Calculated properties

formula  symmetry  system  functional  result
Cs6OCl4  R-3c  +1% biaxial strain in the (0001) plane  PBE  elastic strain energy 0.392 meV/atom; ⟨σ∥⟩ (tension positive) 0.199 GPa
ordered GaSe0.625S0.375  No. 156  ε_biax = +1% in the (0001) plane, all other strains zero  PBE+D3(BJ)  elastic strain energy 1.764 meV/atom; ⟨σ∥⟩ (tension positive) 1.180 GPa
BiSn  No. 225  ε_[110] = +2%, uniaxial  PET-OMAD-S (machine-learned potential)  elastic strain energy 1.366 meV/atom; σ_uniaxial (tensile > 0) 0.701 GPa
ordered Hf0.75Zr0.25O2  No. 111  ε_biax = -3.6% in the (001) plane, all other strains zero  PET-MAD-S 1.6+D3(BJ) (machine-learned potential)  elastic strain energy 61.02 meV/atom; ⟨σ∥⟩ (tension positive) -26.53 GPa
ordered Sr0.5Ca0.5F2  No. 166  biaxially strained by +3% in the (0001) plane  PBE  elastic strain energy 8.325 meV/atom; ⟨σ∥⟩ (tension positive) 2.971 GPa
cadmium thiogallate (CdGa2S4)  No. 227  ε_[001] = -1.2%, uniaxial  MACE-MPA-0+D3(BJ) (machine-learned potential)  elastic strain energy 0.291 meV/atom; σ_uniaxial (tensile > 0) -0.398 GPa
stannite Cu2HgGeS4  I-42m  +2% biaxial strain in the (001) plane, other dimensions held  SevenNet-0 (machine-learned potential)  elastic strain energy 7.526 meV/atom; ⟨σ∥⟩ (tension positive) 2.808 GPa
WMoCuAl5  No. 123  ε_biax = +3% in the (110) plane, all other strains zero  EAM (force field)  elastic strain energy 14.31 meV/atom; ⟨σ∥⟩ (tension positive) 4.417 GPa
KLaRu2O6  Amm2  +2.4% biaxial strain in the (001) plane  PBEsol  elastic strain energy 14.73 meV/atom; ⟨σ∥⟩ (tension positive) 8.073 GPa
MgSnAs2  No. 160  ε = -4.5% along [0001], all other strain components zero  MACE-MPA-0 (machine-learned potential)  elastic strain energy 10.85 meV/atom; σ_uniaxial (tensile > 0) -2.795 GPa
Co2PtNiSi4  No. 6  biaxially strained by -3% in the (001) plane  MACE-MPA-0 (machine-learned potential)  elastic strain energy 21.31 meV/atom; ⟨σ∥⟩ (tension positive) -9.300 GPa
BN  F-43m  +3% biaxial strain in the (111) plane, other dimensions held  GFN1-xTB (tight binding)  elastic strain energy 32.74 meV/atom; ⟨σ∥⟩ (tension positive) 27.72 GPa
water (H2O)  No. 102  ε_[001] = +2.4%, uniaxial  LDA  elastic strain energy 0.320 meV/atom; σ_uniaxial (tensile > 0) 0.905 GPa
ordered Sn0.5Ge0.5  No. 119  biaxially strained by -1% in the (110) plane  PET-OMAD-S (machine-learned potential)  elastic strain energy 1.586 meV/atom; ⟨σ∥⟩ (tension positive) -1.145 GPa
HfZr4N5  R-3m  -1% biaxial strain in the (0001) plane  PET-OMat-S (machine-learned potential)  elastic strain energy 2.969 meV/atom; ⟨σ∥⟩ (tension positive) -4.004 GPa
Cs2ZrF4Br2  No. 123  ε_[001] = +2%, uniaxial  PBE  elastic strain energy 0.462 meV/atom; σ_uniaxial (tensile > 0) 0.274 GPa